First-principles data

formula  space group  method  bulk modulus B [GPa]  experiment
Bi4S3O4  Amm2  SevenNet-l3i5 (machine-learned potential)  75  -
AlCu3  P6_3/mmc  r²SCAN  152  -
B1 SrO  -  AFQMC  94  bulk modulus 91 GPa (NaCl type, mean cation polyhedral modulus, equals crystal's by symmetry)
Ni2TiGe  P6_3/mmc  PBEsol  188  -
NaSc2NbO6  R3  MACE-MPA-0 (machine-learned potential)  115  -
NaK7Se4  P-43m  PBEsol  18  -
Ag2K2Rb2AsP  Pm  PBEsol  22  -
WTa7  Cmmm  HSE06  214  -
Ga4InP2Sb3  I-4m2  MACE-MPA-0 (machine-learned potential)  57  -
MoLaN2  P4/mmm  PBEsol  197  -
Mo2WV2  R-3m  PBEsol  257  -
TiScP  P4/nmm  PBEsol  130  -
GaNi2Cd  P4/mmm  HSE06  136  -
RhTa  P4/nmm  r²SCAN  228  -
Ga2ZnCuSr  I-4m2  PBEsol  66  -
CdNi2Sr  R-3m  HSE06  56  -